Calculated properties

- ZrTiSi2 (space group P21/m): PBEsol intrinsic resistivity at 300 K 21.0 micro-ohm cm